DFT results

Formula & Symmetry & System & lab value & Theory & Computed Eg^dir [eV] \\
\hline
wurtzite GaN & P6₃mc, #186 & -0.75% biaxial strain in the (0001) plane & unstrained GaN (hexagonal, P63mc): band gap 3.4 eV & GW (G0W0@PBE) & 2.970 \\